Calculated properties

compound  symmetry  theory  result
IrSr2O5  Pnma  r2SCAN+rVV10  ρ 6.97 g/cc; formation energy ΔE_cp relative to the most competing phases 4 meV atom⁻¹; E_coh per atom 5.34 eV per atom
Ga9Ru5Sm2  I4/mmm  r2SCAN  ρ 9.30 g/cc; formation energy ΔE_cp relative to the most competing phases -24 meV atom⁻¹; Fermi-level density of states 0.20 per eV per atom